DFT results

CaHgI2 in R-3m, (11-20) surface, 19.7 Å film by DFT (LDA) => E_vac − E_CBM 2.91 eV